Computed values

Formula	Case	Functional	Remark	Activation barrier with respect to the separately adsorbed reactants [eV]
the reaction cod* + O* → cyclo[CCH2CH2CHCHCH2CH2CH]* + OH* on Ir(100)	cod: 1,5-cyclooctadiene	optB88-vdW//rev-vdW-DF2	the same calculation in rev-vdW-DF2 missed its lab check	0.81
reaction RhCl(CO)2* + O* → RhCl(CO)* + CO2* on Rh(211) precovered with 7.5 O per nm²	surface cell area 1.07 nm²	RPBE//rev-vdW-DF2	the layer rearranges into a higher form than its reference, and a lower one may exist; the barrier may be too high, as the path starts above the reactants' lowest state; the barrier may be too low, as DFT didn't follow the whole path	1.87
reaction MoCl4* + H* → MoCl3* + HCl* on Mo(321) precovered with 10.8 H per nm²	surface cell area 1.11 nm²	optB88-vdW//rev-vdW-DF2	the same calculation in rev-vdW-DF2 missed its lab check on clean surfaces' barriers; an adsorbed state may be short-lived; it may split as it lands; the layer rearranges into a higher form than its reference, and a lower one may exist; only an estimate, as no saddle converged	2.01
reaction SiCH3* + H* → CH4* + Si* on Ni/Si-terminated NiSi(010) (axes b < a < c)	-	optB88-vdW//rev-vdW-DF2	the same calculation in rev-vdW-DF2 missed its lab check	2.05